Simulation summary

| compound | case | functional | remark | result |
|---|---|---|---|---|
| tetragonal (P42/nmc) Hf0.5Zr0.5O2 with Fe on 6.25% of the cation sites and compensating vacancies on 1.56% of the O sites | stress-free, one quasi-random Hf15Zr15Fe2O63 cell | r²SCAN | not checked against measurements | smallest of the three pseudocubic lattice parameters 5.075 Å; middle pseudocubic lattice parameter 5.083 Å; longest pseudocubic lattice constant 5.203 Å |
| amorphous In-Ga-Zn oxide (In:Ga:Zn = 4:2:3) | O atom (neighbours Ga at 1.85 Å (which has 4 O), Zn at 1.91 Å (4 O), In at 2.14 Å (5 O)), defect-free, quenched sample 3 | r2SCAN ΔSCF | not checked against measurements; a learned potential made the glass | ΔE$_{B}$(O 1s) with respect to the pristine-film O average -0.27 eV |
| wurtzite AlN with Mg on 12.5% of the cation sites and W on 4.17% of the cation sites | stress-free, one quasi-random Al40Mg6W2N48 cell | r2SCAN+rVV10 | - | (Z*$_{11}$ + Z*$_{22}$)/2 of Al, mean, with axis 3 along c 2.58 e; average Born effective charge of Al, ∥ c 2.73 e; (Z*$_{11}$ + Z*$_{22}$)/2 of Mg, mean, with axis 3 along c 1.83 e; average Born effective charge of Mg, ∥ c 2.06 e; (Z*$_{11}$ + Z*$_{22}$)/2 of W, mean, with axis 3 along c 3.33 e; average Born effective charge of W, ∥ c 4.40 e |
| HfCp2Me2 adsorbed on hydroxylated monoclinic ZrO2(-111), with 4.5 bridging OH per nm² | not dissociated, surface concentration 0.75E14 cm-2 | ωB97M-V//r2SCAN+rVV10 | not checked against measurements; a bond of the surface opens | electronic adsorption energy ΔE$_{ads}$, exothermic negative -1.12 eV |
| clean (110) face of InP | reaction Zn (adatom) + In (top layer) → Zn (top layer) + In (adatom) (an adatom's exchange into the top layer), A = 1.47 nm² per surface cell | r2SCAN+rVV10 | - | minimum possible magnitude of the imaginary frequency at the saddle point 65 1/cm |
| a-InGaZnO (In:Ga:Zn = 2:1:1) | O atom (bonded to 1 In, 1 Ga and 1 Zn; 3.11 Å from the defect) at interstitial H (charge -1; as H on metal; nearest metals In at 1.8 Å, In at 2.3 Å, Zn at 2.4 Å, Zn at 3.0 Å and Zn at 3.1 Å) | LAK on r2SCAN geometries | such values missed their lab check; a learned potential made the glass; usually not the lowest form at this charge | electric quadrupole coupling constant C_Q of the O-17 nucleus 4.38 MHz |
| amorphous form of InGaZnO$_{4}$ | O atom (neighbours Ga at 1.92 Å (which has 4 O), Ga at 1.94 Å (4 O), Zn at 1.99 Å (5 O), In at 2.28 Å (6 O); 2.47 Å from the defect) at an O vacancy (charge +2; the missing O was bonded to 2 In and 1 Ga; nearest metals Ga at 2.4 Å, In at 2.5 Å, In at 2.5 Å, Ga at 3.0 Å and Zn at 3.1 Å) | LAK ΔSCF on r2SCAN geometries | not checked against measurements; a learned potential made the glass; without the cell's charged background, about 0.2 eV higher per unit of positive charge | ΔE$_{B}$(O 1s) with respect to the pristine-film O average 0.97 eV |
| thermal ALD cycle WCl$_{5}$ → purge → SiH$_{2}$I$_{2}$ → purge for WSi$_{2}$ on Si-terminated WSi$_{2}$(112) of the tetragonal phase | doses: 10 Pa for 2 s then 100 Pa for 10 s, with 5 s purges | a mean-field microkinetic model on rev-vdW-DF2 (worse than guessing on published processes) | this model missed its lab check; some by-products' volatility is assumed; saturation is unsure, as dense layers rebuild the surface; no growth of WSi2; that may be false, as this functional puts deposition too far uphill; the amount may depend on the film's assumed reach | net GPC (Si, 400 °C) 0.066 atoms/nm²; net GPC (W, 400 °C) 0.088 atoms/nm² |
| the gas-phase reaction BiH2(SH) → BiH + H2S | - | ωB97M-V//PBE0-D3(BJ) | not checked against measurements; the products need a change of spin | enthalpy of activation at 298 K (one step) 125.0 kJ/mol; ΔG‡ (298 K, 1 bar), one step 125 kJ/mol; ΔG‡ (500 K, 1 bar), one step 125 kJ/mol; ΔG‡ (700 K, 1 bar), one step 125 kJ/mol |
| Mo(110), with half a layer of O in threefold hollows (2×1) | O atom (bonded to H and C; donating an H bond to O) of intact adsorbed EtCOOH, coverage 0.89 per nm² | r2SCAN ΔSCF on r2SCAN+rVV10 geometries | not checked against measurements | core-level O 1s binding-energy shift (relative to O bonded to H and C in gaseous EtCOOH, after adding the adsorbate-free surface's work function) -1.50 eV; initial-state part of the O 1s shift (relative to O bonded to H and C in gaseous EtCOOH, after adding the adsorbate-free surface's work function) 1.48 eV; final-state (screening) part of the O 1s shift (relative to O bonded to H and C in gaseous EtCOOH, after adding the adsorbate-free surface's work function) -2.98 eV |
| α-quartz SiO$_{2}$ | substitutional germanium impurity at the silicon site, M$_{tot}$ = 0 μ_B at q = 0, M$_{tot}$ = 1 μ_B at q = -1 | HISS | the same atoms are lower as another defect; such values missed their lab check | reorganisation energy λ for q = 0, starting at the q = -1 equilibrium geometry 3.03 eV |
| otherwise clean silicon (001)-(2×1) surface | reaction H* + Br* → HBr(g) (recombinative desorption) at neighbouring atoms of two dimers in one row (Si-H and Ge-Br), A = 2.36 nm² per surface cell | HSE06-D3(BJ)//r2SCAN+rVV10 | not checked against measurements; a state with two lone dangling bonds may have a lower, spin-polarized form | ΔE to the non-interacting products (reaction energy) 2.28 eV |